Simulation summary

4H-SiC, O in an interstitial position paired with S at the C position, 4H polytype, charge +1, spin 1/2, on the quasi-cubic site of C, about C1 symmetry, nucleus: C with 4 Si at 1.87 to 1.89 Å, 2.75 Å from the atom with the most spin; HSE (remark: this charge is never the stable one); ¹³C isotropic hyperfine parameter a_iso 23.5 MHz; dipolar part of the ¹³C hyperfine interaction, (A∥ − A_iso)/2 4.45 MHz; net spin within the atom's Voronoi cell 0.042 electrons; Ns↑ − Ns↓ in the atom's PAW sphere 0.004 electrons; p-orbital spin population in the atom's PAW sphere 0.022 electrons
cubic diamond (C), substitutional Au impurity, charge -2, spin 1/2, about Cs symmetry, nucleus: C with 4 C at 1.52 to 1.55 Å, 5.36 Å from the atom with the most spin; PBEsol on HSE06 geometries; ¹³C isotropic hyperfine parameter a_iso 17.1 MHz; dipolar part of the ¹³C hyperfine interaction, (A∥ − A_iso)/2 1.21 MHz; net spin within the atom's Voronoi cell 0.010 electrons